the aqueous cleavage of the Si-Ge bond of Si(OH)-Ge at a corner of a ten-atom cage cut from silicon and capped with H, as on a (111) face, with Si elsewhere (a cluster model of SiGe) by F⁻, 3 further explicit waters, etchant at 1 mol/L, associative path / ωB97M-V/C-PCM//B3LYP-D4 (remark: this method missed its lab check) / Gibbs free energy of association of the separated reactants into the reactant complex at 25 °C 21.0 kJ mol⁻¹ / G(TS1) − G(separated reactants) for Si–F formation at 25 °C 36.5 kJ mol⁻¹ / Gibbs free energy of the first intermediate (adduct) relative to the separated reactants at 25 °C 12.5 kJ mol⁻¹ / ΔG of the second intermediate vs. separated reactants (bond broken, new group bound to the center, 25 °C) 12.5 kJ mol⁻¹ / free energy of the third activated complex (H transfer) relative to the sum of the individual reactant free energies at 25 °C 46.2 kJ mol⁻¹ / relative Gibbs energy of the post-reaction complex (25 °C, separated reactants as zero) -25.8 kJ mol⁻¹
Er-substituted SrHfO3 perovskite (2 Er replacing Hf, 1 O vacancy, 8-f.u. cell), minimum-energy configuration among those sampled, fully optimized, Pm symmetry, a ≤ b ≤ c in pseudocubic notation, monodomain, clamped-cell response at 0 K / LDA (remark: the same calculation in r2SCAN+rVV10 missed its lab check) / average total (electronic + ionic) dielectric constant 26.4 / static dielectric constant along a 30.9 / static permittivity in the b direction 23.8 / static k value in the c direction 24.5
amorphous In-Ga-Zn-O (In:Ga:Zn = 2:1:3), O atom (bonded to 1 In, 1 Ga and 2 Zn; 3.95 Å from the defect) at an O vacancy (charge +2; the missing O was bonded to 3 In and 1 Zn; nearest metals In at 2.1 Å, In at 2.4 Å, In at 2.7 Å, Zn at 2.8 Å and Zn at 3.4 Å) / r2SCAN (remark: such values missed their lab check; a learned potential made the glass; includes a lasting rearrangement of the glass) / C_Q(¹⁷O) 1.77 MHz / quadrupolar asymmetry parameter η_Q 0.70
sulfur-doped AlAs (F-43m) with a dopant concentration of 6.8×10²⁰ atoms/cm³ (3.12% of the arsenic replaced), periodic neutral impurities, r2SCAN lattice of the undoped host, spin-orbit coupling neglected / HSE06 on r²SCAN geometries (remark: not checked against measurements) / Fermi level position above the CBM 0.334 eV